Lu2SiO5 (P21/c), Na substituting for Lu (site 2 of 2), 1 in 8 / r²SCAN / total spin magnetic moment of the cell 2 μB / largest on-site spin moment 0.466 μB
GeSe2 (I-42d), Bi substituting for Ge, 1 in 16 / TASK / total spin magnetic moment of the cell 1 μB / largest on-site spin moment 0.111 μB
K3NiO2 (P42/mnm), neutral V_{K} defect (12-fold site), 24-atom cell / AM05 / total spin magnetic moment of the cell 5 μB / largest on-site spin moment 0.922 μB
monazite-type LaAsO4 (P21/c), Ge_{As} defect, 1 in 4 / r²SCAN+D3(BJ) / total spin magnetic moment of the cell 1 μB / largest on-site spin moment 0.687 μB
reidite (ZrSiO4) (I41/a), Sb_{Zr} defect, 1 in 4 / r²SCAN+D3(BJ) (remark: doubtful: the moment doesn't fit the electron count, so bands are partly filled on this k-mesh) / total spin magnetic moment of the cell 0.872 μB / largest on-site spin moment 0.224 μB
tetragonal SrHfO3, In_{Hf} defect, 1 in 6 / GGA-PBEsol / total spin magnetic moment of the cell 0.979 μB / largest on-site spin moment 0.169 μB
Sc2O2ClBr, Te_{Br} defect in a sheet, 1 in 4 / GGA-PBEsol / total spin magnetic moment of the cell 1 μB / largest on-site spin moment 0.504 μB
SiGe (Cm), Mn_{Si} defect (next to 3 Ge and 1 Si), 1 in 18 / AM05 / total spin magnetic moment of the cell 3 μB / largest on-site spin moment 3.476 μB
ScMnF5 (C2/c), In substituting for Mn, 1 in 4 / LDA / total spin magnetic moment of the cell 16 μB / largest on-site spin moment 4.862 μB
Cs3RbBr4 (Im-3m), Se_{Br} defect, 1 in 16 / r²SCAN / total spin magnetic moment of the cell 0.999 μB / largest on-site spin moment 0.495 μB
InGa6As7 (Cm), neutral Ga vacancy (site 5 of 6), 42-atom cell / vdW-DF2 (remark: doubtful: the moment doesn't fit the electron count, so bands are partly filled on this k-mesh) / total spin magnetic moment of the cell 0.590 μB / largest on-site spin moment 0.090 μB
X2-Y2SiO5, Sr_{Y} defect (6-fold site), 1 in 8 / GGA-PBEsol / total spin magnetic moment of the cell 1 μB / largest on-site spin moment 0.389 μB
CdVO3 (Pnma), neutral Vac_{O} defect (1-fold site), 40-atom cell / r²SCAN+D3(BJ) / total spin magnetic moment of the cell 8 μB / largest on-site spin moment 0.809 μB
orthorhombic Cd2SnO4, Ag_{Cd} defect, 1 in 8 / WC / total spin magnetic moment of the cell 1 μB / largest on-site spin moment 0.373 μB
A-type Y2O3, P_{O} defect (6-fold site), 1 in 27 / r²SCAN / total spin magnetic moment of the cell 1 μB / largest on-site spin moment 0.559 μB
Cu2GaAlS2Se2 (C2), Cl_{S} defect, 12.5% Cl / r²SCAN+rVV10 / total spin magnetic moment of the cell 1 μB / largest on-site spin moment 0.259 μB
MgAg2GeS4 (I-4), P_{S} defect, 1 in 16 / GGA-PBEsol / total spin magnetic moment of the cell 1 μB / largest on-site spin moment 0.234 μB
Cd3ZnSSe3 (P3m1), Bi_{Se} defect (site 2 of 3), 1 in 12 / TASK (remark: doubtful: the moment doesn't fit the electron count, so bands are partly filled on this k-mesh) / total spin magnetic moment of the cell 0.778 μB / largest on-site spin moment 0.203 μB
CdZn3S2Se2 (R3m), Bi_{Zn} defect (next to 4 S), 1 in 12 / GGA-PBEsol (remark: doubtful: the moment doesn't fit the electron count, so bands are partly filled on this k-mesh) / total spin magnetic moment of the cell 0.704 μB / largest on-site spin moment 0.191 μB
Nb4Co5Sb5 (I-4), neutral Co_{Sb} defect (9-fold site), 28-atom cell / TM / total spin magnetic moment of the cell 3.998 μB / largest on-site spin moment 2.049 μB
Cd7Se3Te4 (R3m), As_{Se} defect (site 1 of 3), 1 in 9 / r²SCAN+D4 (remark: doubtful: the moment doesn't fit the electron count, so bands are partly filled on this k-mesh) / total spin magnetic moment of the cell 0.536 μB / largest on-site spin moment 0.072 μB
Ga8TeSe7 (P1), P_{Se} defect (site 3 of 7), 1 in 14 / mTASK (remark: doubtful: the moment doesn't fit the electron count, so bands are partly filled on this k-mesh) / total spin magnetic moment of the cell 0.556 μB / largest on-site spin moment 0.086 μB
Ba2LaRuO6 (P-1), Lu substituting for Ba, 25% Lu / r²SCAN (remark: not the ground state) / total spin magnetic moment of the cell 5 μB
Cd2HgTe3 (C2), vanadium replacing Cd, 25% V / GGA-PBEsol (remark: doubtful: the moment doesn't fit the electron count, so bands are partly filled on this k-mesh) / total spin magnetic moment of the cell 2.592 μB / largest on-site spin moment 2.410 μB
SnS2 (I41/amd), Fe_{Sn} defect, 1 in 8 / WC / total spin magnetic moment of the cell 2 μB / largest on-site spin moment 1.642 μB
SnGeS2Se2 (P3m1), P_{Se} defect (next to 3 Ge), 1 in 8 / LC-ωPBE / total spin magnetic moment of the cell 1 μB / largest on-site spin moment 0.331 μB
Mg3ZnSi2O8 (P-3m1), Ga_{Si} defect, 1 in 6 / r²SCAN / total spin magnetic moment of the cell 1 μB / largest on-site spin moment 0.115 μB
FePS (P21/c), Mn_{Fe} defect, 1 in 12 / r²SCAN / total spin magnetic moment of the cell 1 μB / largest on-site spin moment 1.444 μB
CuGeF6 (P-1), neutral F vacancy (site 2 of 3), 32-atom cell / SOGGA11 / total spin magnetic moment of the cell 3 μB / largest on-site spin moment 0.653 μB
Na2Li2ZrO4 (C2/m), neutral Li_{i} defect, 27-atom cell / SCAN+rVV10 / total spin magnetic moment of the cell 1 μB / largest on-site spin moment 0.041 μB
ilmenite NiTiO3 (R-3), Sc_{Ni} defect, 12.5% Sc / r²SCAN+rVV10 (remark: not the ground state) / total spin magnetic moment of the cell 13 μB / largest on-site spin moment 1.628 μB
HfSHBr, In_{Hf} defect in a sheet, 1 in 9 / HSEsol (remark: doubtful) / total spin magnetic moment of the cell 1 μB